Calculated properties

At the r2SCAN level, TiW in Cmmm (+3% biaxial strain in the (010) plane) shows a N(E) within ~0.2 eV of EF of 1.412 states/eV per atom, a mean magnitude of the group velocity on the Fermi surface of 3.892 10⁵ m/s, a strain energy Es of 23.75 meV/atom and a direction-averaged in-plane stress σip (positive for tension) of 7.537 GPa. At the PBEsol level, ScRu2 intermetallic in P63/mmc (+1.5% biaxial strain in the (10-10) plane) shows a N(E) within ~0.4 eV of EF of 1.008 states/eV per atom, a strain energy Es of 4.832 meV/atom and a direction-averaged in-plane stress σip (positive for tension) of 3.504 GPa.